## gallium aluminum phosphide Ga3Al2P5 in R3m, No. 160, (11-20)-oriented surface, 5.8 Å film
DFT-PBE results
valence band maximum below the vacuum level: 5.55 eV

## ZnAgZr4 in Cmmm
DFT-r2SCAN results
computed band gap Eg: 0.00 eV